Computed values

## Cu2ZrTe3 in C2/m, neutral zirconium vacancy (V_Zr), zirconium-rich environment
r2SCAN+rVV10 results
unrelaxed formation energy: 4.70 eV